First-principles data

* V_O complex with 2 N replacing 2 neighboring O, near the a-HfO$_{2}$/a-In$_{2}$O$_{3}$ interface, distance from interface 1 into the amorphous In$_{2}$O$_{3}$: 1.3 Å: HISS (remark: one site in one model; the glass itself may hold the carrier; the same calculation in HSE06 missed its lab check) transition level above valence band of amorphous In2O3 (+2/0) 2.74 eV